interstitial O near the interface of SiO2 on the polar faces of 4H-SiC, 4.9 Å into the 4H-SiC from interface 2, the C face, (000-1), of 4H-SiC against SiO2, bonded to 1 C + 2 Si at charge +2, bonded to 3 Si at charge -2; HSE (remark: one site in one model; shallow levels aren't counted); stable charge with the Fermi level at the VBM of 4H-SiC: 1 e; stable charge with the Fermi level at the CBM of 4H-SiC: -2 e